[harmonic transition-state theory on optB88-vdW//rev-vdW-DF2] the reaction Al(CH3)3F* + MoF5* → Al(CH3)2F* + Mo(CH3)F5* on Mo(321) (remark: the same calculation in rev-vdW-DF2 missed its lab check on barriers; a bond is so stretched that an adsorbate may be little more than its pieces; the barrier may be far too high, as the path may not begin at the reactant's lowest pose; only an estimate, as no saddle converged): log10 of the forward reaction rate per site in s⁻¹ at unit coverages and 200 °C = 0.0, log10 of the forward reaction rate per site in s⁻¹ at unit coverages and 300 °C = 2.2, log10 of the forward reaction rate per site in s⁻¹ at unit coverages and 400 °C = 3.8